Compound & System & Theory & Remark & ε̄_d(min) − E$_{V}$ of the Mo d level in the conduction band, minority spin [eV] & Minority-spin Mo d conduction-band level bottom above the VBM [eV] & top of the minority-spin Mo d level in the conduction band above the valence band edge [eV] & Electron filling of the minority-spin molybdenum d level within the conduction band [%] & Mo character of the minority-spin Mo d resonance in the conduction band [%] \\
\hline
MgZnO$_{2}$ in space group Pmc2₁ doped to 2.6×10²¹ cm⁻³ with Mo on the Mg sublattice (12.5% of sites) & ordered alloy, periodic array of neutral dopants, at the undoped r2SCAN lattice, site symmetry 1, no spin-orbit coupling & r²SCAN & not checked against measurements; the host is distorted throughout the cell; another form is close in energy, and other methods may prefer it & 4.68 & 3.69 & 6.19 & 0.0 & 61 \\